DFT (LDA) run on Al₃B₃N₅Sb (Cm, no. 8) finished: volume = 14.3 Å³ per atom
Stillinger-Weber (force field) run on Cd₃S₂Te (Cm, no. 8), ordered P1 structure finished: energy relative to the Imm2 order = 12.44 meV/atom
DFT (r2SCAN) run on LaY₄ScO₉ (Cm, no. 8) finished: calculated band gap = 4.22 eV
DFT-PBEsol run on InAl3P4 (Amm2), +1% biaxial strain in the (100) plane finished: lowest optical phonon at the zone centre (negative if imaginary) = 67.27 cm⁻¹, mean electronic relative permittivity = 8.952, long-wavelength refractive index (mean over directions) = 2.992